[B3LYP-D4/C-PCM with 12 explicit outer waters] aqueous [Pb(C4H4O6)(H2O)2] complex, square pyramidal, singlet, ligand bound by 1 alcohol OH and 2 carboxyl O, protonated at alcohol O and coordinated alcohol O; ligand, in any protonation state: L-tartrate: ⟨r(Pb–O_carboxyl)⟩ = 2.465 angstrom, mean bond length from Pb to the ligand's alcohol OH = 2.583 Å, average Pb–O_w bond distance = 2.659 angstrom, number of hydrogen bonds donated to outer-sphere water molecules = 4, no. of H-bonds accepted from outer H₂O = 9